Simulation summary

At the HISS level, V_O filled by one H in low-density amorphous InGaZnO4 (mass density 5.53 g/cm³) (mean over sites) (remark: a learned potential made the glass; not checked against measurements; some of its traps are shallow in r2SCAN, and may ionise in a larger cell) shows a (+1/-1) level's depth below the conduction band minimum of -0.20 eV and an E_CBM − ε(+1/-1), with any energy-lowering hop made in each charge state of -0.30 eV.